DFT results

[DFT-PBEsol] Co2Li2NiRh3 (P-6m2) (remark: the magnetic order is undecided): largest local moment = 1.87 μ_B, μ_0M_s = 0.64 T, abs((N_↑ − N_↓)/(N_↑ + N_↓)) at EF = 42 %, E(lowest non-FM order) − E(FM) = 0.0 meV per magnetic atom
[DFT-r2SCAN] CaBi2O6 (P-31m): ΔHf = -1.47 eV per atom
[DFT-r2SCAN] lithium niobate-type GeO3Zn: ΔHf = -1.69 eV per atom
[r2SCAN+U] CuO6V2Zn (Cc): calculated VBM–CBM gap = 0.76 eV
[DFT-r2SCAN] Ag3GaSe4Sr (P-42m): ΔHf = -0.77 eV per atom
[DFT-r2SCAN] Mo2N3W (P4/mmm): ΔHf = -0.46 eV per atom
[DFT-r2SCAN] CaVO3F (Pcca): ΔHf = -3.09 eV per atom
[DFT-r2SCAN] CdFeO3 (Pnma) (remark: the magnetic order is undecided): largest local moment = 3.19 μ_B, μ_0M_s = 0.00 T, abs((N_↑ − N_↓)/(N_↑ + N_↓)) at EF = 0.00 %, E(lowest non-FM order) − E(FM) = -1 meV per magnetic atom
[DFT-r2SCAN] CuPt2ScO6 (P2): largest local moment = 0.64 μ_B, E(lowest non-FM order) − E(FM) = -5 meV per magnetic atom
[r2SCAN+rVV10] PbSiH3 (P-3m1): V/N = 19.9 Å3/atom
[r2SCAN+rVV10] Bi6Ca5Cl6NiO12 (Pm): density ρ = 5.56 g cm⁻³, decomposition energy ΔEd (compound minus competing phases) = 54 meV atom⁻¹, crystal binding energy relative to isolated atoms = 4.53 eV per atom
[r2SCAN+U] CrHLiO7P2 (P-1): V/N = 11.0 Å3/atom